First-principles data

Formula; System; Method; Remark; Surface stress component parallel to the 4.97 Å lattice vector (positive = tensile) [N/m]; Surface stress σs perpendicular to the 4.97 Å cell vector (negative if compressive) [N/m]; Absolute in-plane shear surface stress parallel to the 4.97 Å cell edge [N/m]
a free-standing (11-20) film of 10 cation layers cut from wurtzite (P63mc) AlN; with 1 NH3 taken up on each face per 27 Å² cell; r2SCAN+rVV10; not checked against measurements; -0.99; -1.14; 0.00